- hydroxylated wurtzite ZnO(0001) with 5.6×10¹⁴ cm⁻² bridging OH groups, reaction OH* + H2S → SH* + H2O (surface group's replacement), 1.08 nm² cell: r2SCAN+rVV10 (remark: the polar slab has an unscreened field; the saddle covers only a later part of the step) transition-state Bader charge of the reacting S atom -0.51 e